MACE-MPA-0 (machine-learned potential) gives LaPdSi (I4_1md, no. 109) a wavenumber of the lowest-lying optical phonon at the Brillouin zone centre (negative if imaginary) of 63.13 cm-1. SevenNet-0+D3(BJ) (machine-learned potential) predicts that CuSiO3 (Pmma, no. 51) (+1% biaxial strain in the (001) plane) (remark: not the ground state) has a wavenumber of the lowest-lying optical phonon at the Brillouin zone centre (negative if imaginary) of 53.81 cm-1. r²SCAN predicts that RbPt2Se3 (R-3m) has a wavenumber of the lowest-lying optical phonon at the Brillouin zone centre (negative if imaginary) of 41.65 cm-1. PET-OMat-S (machine-learned potential) predicts that L12 Fe3Ga (Pm-3m, no. 221) (+1.5% shear strain between [001] and [110]) has a wavenumber of the lowest-lying optical phonon at the Brillouin zone centre (negative if imaginary) of 181.0 cm-1. MACE-MPA-0 (machine-learned potential) predicts that La4Pt3O8 (I4/mmm, no. 139) has a wavenumber of the lowest-lying optical phonon at the Brillouin zone centre (negative if imaginary) of -168.2 cm-1. r²SCAN predicts that CdBe3S4 (R3m, no. 160) (at 0.5 GPa) has a wavenumber of the lowest-lying optical phonon at the Brillouin zone centre (negative if imaginary) of 56.98 cm-1. r²SCAN gives Ti2PdAl3 (R-3m, no. 166) a wavenumber of the lowest-lying optical phonon at the Brillouin zone centre (negative if imaginary) of 116.0 cm-1. PET-OMat-S (machine-learned potential) predicts that MgIn2Te4 (P-42m, no. 111) has a wavenumber of the lowest-lying optical phonon at the Brillouin zone centre (negative if imaginary) of 41.50 cm-1, an average κL at 300 K of 2.979 W/(m K), a lattice contribution to the thermal conductivity normal to the c axis at 300 K of 3.351 W/(m K), a c-axis lattice thermal conductivity at 300 K of 2.237 W/(m K) and an isotropic average of the lattice thermal conductivity tensor at 300 K in the absence of isotopic disorder of 3.020 W/(m K). r²SCAN gives In6GaP4As3 (R3m) a wavenumber of the lowest-lying optical phonon at the Brillouin zone centre (negative if imaginary) of 28.94 cm-1. HISS predicts that NiAs-type SnCu (+2% biaxial strain in the (0001) plane, other dimensions held) has a wavenumber of the lowest-lying optical phonon at the Brillouin zone centre (negative if imaginary) of 87.07 cm-1. PBEsol gives In3Ga2As2P3 (R3m, no. 160) a wavenumber of the lowest-lying optical phonon at the Brillouin zone centre (negative if imaginary) of 34.86 cm-1, an average κL at 300 K of 15.46 W/(m K), a lattice contribution to the thermal conductivity normal to the c axis at 300 K of 17.49 W/(m K) and an isotropic average of the lattice thermal conductivity tensor at 300 K in the absence of isotopic disorder of 15.58 W/(m K). vdW-DF2 gives NaLi2SeCl (I4mm, no. 107) a wavenumber of the lowest-lying optical phonon at the Brillouin zone centre (negative if imaginary) of 83.61 cm-1. r²SCAN predicts that CaY2SnO6 (R3, no. 146) has a wavenumber of the lowest-lying optical phonon at the Brillouin zone centre (negative if imaginary) of 151.2 cm-1, an orientationally averaged electronic relative permittivity εr,∞ of 3.758, a mean long-wavelength refractive index of 1.938 and a linear birefringence (e-ray index minus o-ray index) of -0.051. vdW-DF2 gives Ba2Sn (I4/mmm, no. 139) a wavenumber of the lowest-lying optical phonon at the Brillouin zone centre (negative if imaginary) of 49.57 cm-1. PET-OMAD-S (machine-learned potential) gives TaNb5As2P4 (Imm2, no. 44) (-3% biaxial strain in the (001) plane, other dimensions held) a wavenumber of the lowest-lying optical phonon at the Brillouin zone centre (negative if imaginary) of 55.29 cm-1. HSEsol gives Zn2GeTe4 (I-4, no. 82) a wavenumber of the lowest-lying optical phonon at the Brillouin zone centre (negative if imaginary) of 57.09 cm-1. PBEsol gives BiGaO3 (Pcca, no. 54) a wavenumber of the lowest-lying optical phonon at the Brillouin zone centre (negative if imaginary) of 16.98 cm-1, an orientationally averaged electronic relative permittivity εr,∞ of 5.323 and a mean long-wavelength refractive index of 2.307. r²SCAN gives Cu7Si (Fm-3m, no. 225) (-0.5% uniaxial strain along [110]) a wavenumber of the lowest-lying optical phonon at the Brillouin zone centre (negative if imaginary) of 86.66 cm-1. r²SCAN gives MgLiVO4 (Cmcm) (at 10 GPa) a wavenumber of the lowest-lying optical phonon at the Brillouin zone centre (negative if imaginary) of 109.6 cm-1. BEEF-vdW predicts that Nb2Ag (I4/mmm, no. 139) has a wavenumber of the lowest-lying optical phonon at the Brillouin zone centre (negative if imaginary) of 103.5 cm-1. r²SCAN gives W2Si (I4/mcm, no. 140) a wavenumber of the lowest-lying optical phonon at the Brillouin zone centre (negative if imaginary) of 112.6 cm-1. LDA predicts that H2HgNCl (Pmma, no. 51) (+0.5% uniaxial strain along [010]) has a wavenumber of the lowest-lying optical phonon at the Brillouin zone centre (negative if imaginary) of 44.91 cm-1. r²SCAN predicts that SrMg2Si2O7 (Imm2) has a wavenumber of the lowest-lying optical phonon at the Brillouin zone centre (negative if imaginary) of 118.7 cm-1, an orientationally averaged electronic relative permittivity εr,∞ of 2.993 and a mean long-wavelength refractive index of 1.730. PET-OMat-S (machine-learned potential) gives HfNbMoN3 (P312, no. 149) a wavenumber of the lowest-lying optical phonon at the Brillouin zone centre (negative if imaginary) of 119.4 cm-1. r²SCAN gives NaMgAsO4 (I-4, no. 82) (at 20 GPa) a wavenumber of the lowest-lying optical phonon at the Brillouin zone centre (negative if imaginary) of 206.7 cm-1. r²SCAN gives thortveitite-type Sc2Si2O7 (-2.4% biaxial strain in the (001) plane) a wavenumber of the lowest-lying optical phonon at the Brillouin zone centre (negative if imaginary) of 141.4 cm-1, an orientationally averaged electronic relative permittivity εr,∞ of 3.337 and a mean long-wavelength refractive index of 1.827. Experimentally, unstrained Sc2Si2O7 (thortveitite, C2/m) has a refractive index of 1.809 (single crystal, at 589 nm, greatest principal value). PBEsol predicts that LaScO3 (R-3, no. 148) has a wavenumber of the lowest-lying optical phonon at the Brillouin zone centre (negative if imaginary) of 127.8 cm-1. rev-vdW-DF2 gives Sr2SCl2 (R-3m, no. 166) a wavenumber of the lowest-lying optical phonon at the Brillouin zone centre (negative if imaginary) of 69.18 cm-1, an average κL at 300 K of 3.354 W/(m K), a lattice contribution to the thermal conductivity normal to the c axis at 300 K of 4.543 W/(m K) and an isotropic average of the lattice thermal conductivity tensor at 300 K in the absence of isotopic disorder of 3.377 W/(m K). HSE06 predicts that MgZn2CdTe4 (Pm, no. 6) has a wavenumber of the lowest-lying optical phonon at the Brillouin zone centre (negative if imaginary) of 39.72 cm-1. GFN1-xTB (tight binding) gives zinc-blende SiGe (+2.4% biaxial strain in the (110) plane) a wavenumber of the lowest-lying optical phonon at the Brillouin zone centre (negative if imaginary) of 299.6 cm-1. PET-MAD-S 1.6 (machine-learned potential) gives Cd4ZnSTe4 (R3m, no. 160) a wavenumber of the lowest-lying optical phonon at the Brillouin zone centre (negative if imaginary) of 20.67 cm-1. PBEsol gives InGa3O6 (R-3) a wavenumber of the lowest-lying optical phonon at the Brillouin zone centre (negative if imaginary) of 107.6 cm-1, an average κL at 300 K of 6.027 W/(m K), a lattice contribution to the thermal conductivity normal to the c axis at 300 K of 6.625 W/(m K) and an isotropic average of the lattice thermal conductivity tensor at 300 K in the absence of isotopic disorder of 6.037 W/(m K).